Compound & Space group & System & Method & Remark & Result \\
\hline
gas-phase dissociative electron attachment e⁻ + MoCp(CO)3 → MoCp(CO)2⁻ + CO & - & - & ωB97M-V//ωB97X-D3(BJ) & not checked against measurements & Eth (thermochemical, 0 K) 0.48 eV \\
amorphous In-Ga-Zn oxide (In:Ga:Zn = 3:2:1) & - & In atom (neighbours O at 2.08, 2.10, 2.17, 2.17 and 2.18 Å; nearest metal In at 3.10 Å; 4.93 Å from the defect) at an O vacancy (charge +1; the missing O was bonded to 3 In and 1 Ga; nearest metals Ga at 1.8 Å, In at 2.3 Å, In at 2.6 Å, In at 2.7 Å and In at 3.7 Å) & r²SCAN & a learned potential made the glass; this form is never the stable one in HSE06 & s-like net spin within the atom's PAW radius 0.003 electrons; spin-up minus spin-down p occupancy of the atom's PAW sphere 0.001 electrons; l = 2 spin population in the atom's PAW augmentation sphere 0.000 electrons \\
β-Si3N4(0001) with 6.0 OH and 6.0 NH per nm² & - & reaction O-H* + HfCl4 → O-HfCl3* + HCl at a full inhibitor layer of bis(dimethylamino)dimethylsilane (bound by SiMe2(NMe2)2 + H* → SiC4H12N* + C2H7N; 2.0 per nm²), 1.50 nm² cell & r²SCAN+rVV10 & not checked against measurements; the slab has a lower form & saddle-point energy relative to the isolated reactants 0.56 eV; surface reaction barrier starting from the adsorbed state 1.40 eV; ΔE‡ shift of the TS level by the inhibitor (inhibited − uninhibited, best site on each) 0.47 eV; energy of the adsorbed products relative to the separated reactants 0.49 eV; E(separated products) − E(separated reactants) 0.58 eV \\
zinc blende GaP & F-43m & Sb(Ga) defect & r²SCAN & - & unpaired-spin count for q = +2 0.0; unpaired-spin count for q = +1 1; unpaired-spin count for q = 0 0.0; unpaired-spin count for q = -1 1; Sb local moment for q = +1 (PAW sphere) 0.11 Bohr magnetons; Sb local moment for q = -1 (PAW sphere) 0.18 Bohr magnetons \\
aqueous species Cd(C6H5O7)(H2O)5⁻ & - & capped trigonal prismatic, singlet, ligand bound by 1 alcohol OH and 1 carboxyl O, protonated at coordinated alcohol O; ligand, in any protonation state: citrate & B3LYP-D4/C-PCM with no outer waters & - & cadmium–carboxyl oxygen bond length 2.294 angstrom; bond length from Cd to the ligand's alcohol OH 2.453 Å; shortest cadmium–water bond length 2.385 angstrom; maximum Cd–O distance to coordinated water 2.456 angstrom \\
HfO2:Pr (Pca2₁, 6.25% cation-site substitution, 1.56% of O sites vacant for charge balance) & - & fully relaxed, one Hf30Pr2O63 special quasirandom structure (SQS), single-domain, x_1 along the long axis and x_3 along P, with P referenced to fluorite & GGA-PBEsol & not checked against measurements & second-order elastic constant C11 357 GPa; second-order elastic constant C22 367 GPa; second-order elastic constant C33 364 GPa; second-order elastic constant C23 124 GPa; second-order elastic constant C13 112 GPa; second-order elastic constant C12 141 GPa \\
MgCl2(10-14) facet & - & reaction Mg* + 2 Cl* + 2 pyridine(g) → Mg vacancy + MgCl2(py)2(g) (py = pyridine) at a top Mg atom (originally bonded to 5 Cl), A = 1.56 nm² per surface cell & r²SCAN+rVV10 & not checked against measurements & overall reaction energy, normalized per atom removed 0.65 eV \\
*SiH2Cl → *SiHCl + *H over Mo(110) & - & - & harmonic transition-state theory on optB88-vdW//rev-vdW-DF2 & the same calculation in rev-vdW-DF2 missed its lab check on barriers & lg(k_fwd/s⁻¹) at 200 °C 11.6; lg(k_fwd/s⁻¹) at 300 °C 11.8; lg(k_fwd/s⁻¹) at 400 °C 11.9; log10 of the reverse rate constant in s⁻¹ at 300 °C, per site at unit coverages 8.3 \\
removal of one iodine atom from an isolated CHI2 molecule to leave CHI & - & - & CCSD(T)//ωB97X-D3(BJ) & not checked against measurements; a ground state's spin is unsure; spin-contaminated & bond strength (BDE, 0 K) 2.43 eV \\
V_O in a-In-Ga-Zn-O (In:Ga:Zn = 2:3:1) & - & - & HSE06 (relaxed in HSE06) & a learned potential made the glass; not checked against measurements & spread (σ) between samples of the long-range migration energy barrier from the most stable site, charge +2 0.27 eV \\
WSi2 & I4/mmm & freestanding (101) thin film (t = 1.19 nm), [1-1-1] transport at 300 K, 12 atomic layers, two Si-terminated surfaces with an as-cut outer Si–W interlayer distance of 0.99 Å & PBEsol + non-self-consistent spin-orbit coupling on rescaled r²SCAN geometries & not checked against measurements & ballistic-limit G/W (chemical potential shift Δμ = -0.2 eV) 7.33 G₀/nm; ballistic-limit G/W (chemical potential shift Δμ = -0.1 eV) 6.73 G₀/nm; ballistic-limit G/W (chemical potential shift Δμ = +0.1 eV) 5.41 G₀/nm; ballistic-limit G/W (chemical potential shift Δμ = +0.2 eV) 4.69 G₀/nm \\
wurtzite AlN with 33.3% Sc on the cation sublattice & - & film orientation (0001), biaxial strain -2%, one Al32Sc16N48 SQS, switching path: uniform, via layered hexagonal & r²SCAN & the same calculation in r2SCAN+rVV10 missed its lab check; real films switch at far lower fields & intrinsic coercive field from max. dE/dP along the path, forward switching 31.6 MV/cm; intrinsic coercive field for backward switching, from the steepest slope of the energy path 31.5 MV/cm \\